BiSnCo$_{2}$VTi(101) slab in #115, no spin; DFT (r2SCAN) (remark: may be polar); surface formation energy 1.78 J/m2
KXe$_{34}$F(10$\bar{1}$0) slab in #187; r²SCAN+rVV10; surface formation energy 0.07 J/m2
AlLuCaO$_{4}$(210) slab in #62; DFT (r2SCAN) (remark: perhaps lowered by a distortion); surface formation energy 1.52 J/m2
Ta$_{3}$Ti$_{10}$Sc$_{3}$Zn$_{8}$O$_{40}$(20$\bar{1}$) slab in #6; DFT (r2SCAN); surface formation energy 0.90 J/m2